Computed values

ZnRb2I3Cl (Immm, No. 71) | LDA | volume 34 Å³ per atom